First-principles data

When a single Ti adatom on bare Si(100), with buckled dimers (p(2×2)) is calculated with r2SCAN+rVV10 (remark: this method missed its lab check on barriers; assumes that the spin changes freely along the path), the Ed (hopping, easiest direction) is 1.354 eV. When rutile TiO2 with 1 Ba for Ti and 2 F for O in 16 formula units (lowest arrangement found, stress-free, space group P1) is calculated with HSE06 on r2SCAN+rVV10 geometries (remark: not checked against measurements; the rutile cell is partly reconstructed; the rutile cell can't hold a distortion that may lower it), the calculated VBM–CBM gap is 3.59 eV.